First-principles data

We ran rev-vdW-DF2 on the reaction BF* + H* → HF* + B* on Rh(211) and found that its B-F bond length in the transition state (breaking bond) is 1.77 Å, its TS F···H distance (bond formation) is 1.02 Å, its imaginary frequency of the transition state (magnitude, rigid slab) is 217 cm-1, its net Bader charge of the adsorbate at the transition state is 0.32 e and its change in forward activation energy on including zero-point energy is -0.01 eV.
When the reaction BHF* → BH* + F* on Mo(321) is calculated with rev-vdW-DF2, the B-F bond length in the transition state (breaking bond) is 1.90 Å, the imaginary frequency of the transition state (magnitude, rigid slab) is 281 cm-1, the net Bader charge of the adsorbate at the transition state is -1.11 e and the change in forward activation energy on including zero-point energy is -0.03 eV.